DFT results

diamond-cubic Ge [Fd-3m], Al on Ge's site next to S on Ge's site, at the measured lattice, charge +1, atom: Ge with 3 Ge at 2.43 to 2.46 Å and 1 Al at 2.45 Å, 2.5 Å from the defect | r²SCAN | Bader charge of Ge (ground state): -0.49 e | change in the Bader charge of Ge (from the perfect crystal): -0.49 e